| compound | system | method | remark | mean length of the stretching bonds [Å] |
|---|---|---|---|---|
| amorphous SiO₂ slab bearing 4.1 OH per square nanometer of surface | band of the O-H stretch of hydrogen-bonded OH bonded to Si (2 modes per cell) at the reacting site before the step O-H* + O-MoOCl3* → (O)2MoOCl2* + HCl (earlier: MoOCl4 binds at O-H and loses Cl as HCl), 1.5 nm² cell | DFT-PBEsol | one small patch, and a learned potential made the glass | 0.987 |